When an H atom (neighbours Zn at 1.64 Å (which has 3 O), In at 2.17 Å (5 O); nearest O at 2.58 and 2.75 Å) at an O vacancy holding one H (charge 0; as H on metal; the missing O was bonded to 2 In, 1 Ga and 1 Zn; nearest metals Zn at 1.9 Å, Ga at 1.9 Å, In at 2.0 Å, In at 2.4 Å and Zn at 3.2 Å) in amorphous InGaZnO4 (cooled at 3 K/ps) is calculated with r2SCAN (remark: not checked against measurements; a learned potential made the glass; it may ionize in a larger cell; this form is never the stable one in HSE06), the ¹H a_iso is 195 MHz, the principal hyperfine parameter Aii of ¹H (smallest in magnitude) is 192 MHz, the intermediate-magnitude principal value of the ¹H hyperfine tensor is 195 MHz and the strongest principal hyperfine coupling to the hydrogen-1 nucleus is 200 MHz.